Simulation summary

Crystal  Symmetry  Case  Theory  Seebeck coefficient at 300 K and a carrier concentration of 1e+18 cm⁻³ [μV K⁻¹]  Seebeck coefficient at 300 K and a carrier concentration of 1e+19 cm⁻³ [μV K⁻¹]  Seebeck coefficient at 300 K and a carrier concentration of 1e+20 cm⁻³ [μV K⁻¹]  Seebeck coefficient at 300 K and a carrier concentration of 1e+21 cm⁻³ [μV K⁻¹]
ordered Ba<sub>0.75</sub>Sr<sub>0.25</sub>O  #221  holes  r2SCAN + spin-orbit coupling  604  410  240  116
GeSeS  #14  holes  r2SCAN + spin-orbit coupling  556  366  223  124
Er(OH)<sub>2</sub>Cl  #11  holes  DFT-HSE06  589  392  205  70
BaBe<sub>2</sub>(BO<sub>3</sub>)<sub>2</sub>  #70  electrons  r2SCAN + spin-orbit coupling  -424  -237  -118  -44